{"formula": "GeMg2O6Si", "sg": "R3", "xc": "DFT-LDA", "average electron effective mass [m_0]": 0.43}
{"formula": "Au3KRb2Sb2", "sg": "R-3m", "xc": "DFT (PBE)", "remark": "doubtful", "average electron effective mass [m_0]": 0.39}
{"formula": "GeSe6Sn2", "sg": "P-31m", "case": "2D sheet, 2 layers thick", "xc": "PBEsol+D3", "average electron effective mass [m_0]": 0.28}
{"formula": "SrFI", "sg": "P4/nmm", "xc": "PBE+D3", "average electron effective mass [m_0]": 0.42}
{"formula": "2H-tungsten telluride", "case": "2D sheet, 3 layers thick", "xc": "r²SCAN+rVV10", "remark": "doubtful", "average electron effective mass [m_0]": 0.30}
{"formula": "Ge3NiPt2Ti3", "sg": "I-4m2", "xc": "DFT (PBE)", "remark": "doubtful", "average electron effective mass [m_0]": 2.99}
{"formula": "Al4Bi3LaO12", "sg": "Im-3m", "xc": "r2SCAN meta-GGA", "remark": "doubtful", "average electron effective mass [m_0]": 0.31}
{"formula": "LiNa2Sb", "sg": "P63mc", "xc": "DFT (PBEsol)", "average electron effective mass [m_0]": 0.10}
{"formula": "Pb4Zr2HfSnO12", "sg": "I4mm", "xc": "DFT (PBE)", "average electron effective mass [m_0]": 0.34}
{"formula": "F6KTiTl", "sg": "P3m1", "xc": "AM05", "remark": "doubtful", "average electron effective mass [m_0]": 8.10}
{"formula": "AgP2SbSe6", "sg": "C2", "xc": "DFT-LDA", "remark": "doubtful", "average electron effective mass [m_0]": 0.22}
{"formula": "anti-Ruddlesden-Popper Sr4Sb2O", "sg": "I4/mmm", "xc": "PBE+D4", "average electron effective mass [m_0]": 0.17}
{"formula": "Ba3Ca2Mo2O12Sr", "sg": "P-4m2", "xc": "r2SCAN meta-GGA", "remark": "doubtful: the result may have an error that comes from the set-up or the analysis", "average electron effective mass [m_0]": 0.90}
{"formula": "BaCu4O4Sr", "sg": "I-4m2", "xc": "PBEsol+U", "average electron effective mass [m_0]": 0.53}
{"formula": "GaIn3Se4", "sg": "Pm", "xc": "PBE+D3(BJ)", "average electron effective mass [m_0]": 0.07}
{"formula": "GaInSSe", "sg": "R3m", "case": "2D sheet, 1-layer", "xc": "PBE+D3(BJ)", "average electron effective mass [m_0]": 0.20}
{"formula": "Ag4O4W", "sg": "I4/mmm", "xc": "r2SCAN meta-GGA", "average electron effective mass [m_0]": 0.33}
{"formula": "magnesium metasilicate", "sg": "C2/m", "xc": "DFT-LDA", "average electron effective mass [m_0]": 0.41}
{"formula": "Ag3As4AuO12", "sg": "C2", "xc": "DFT (PBE)", "average electron effective mass [m_0]": 0.58}
{"formula": "TaPO5", "sg": "P4/nmm", "xc": "PW91", "remark": "doubtful: differences from other cells or methods may come from unequal k-meshes, smearings or other settings", "average electron effective mass [m_0]": 1.17}
{"formula": "bismuth(III) telluride", "sg": "R-3m", "case": "2D sheet, 3 layers thick", "xc": "PBE+D3(BJ)", "average electron effective mass [m_0]": 0.08}
{"formula": "Sn2S3Se", "sg": "Cm", "xc": "rev-vdW-DF2", "remark": "doubtful", "average electron effective mass [m_0]": 0.38}
{"formula": "In2SeTe", "sg": "Cm", "case": "2D sheet, 1-layer", "xc": "DFT-LDA", "average electron effective mass [m_0]": 0.16}
{"formula": "MoO9W2", "sg": "Cmmm", "xc": "DFT (PBE)", "remark": "doubtful: the gap is so narrow that the bands may be inverted", "average electron effective mass [m_0]": 0.24}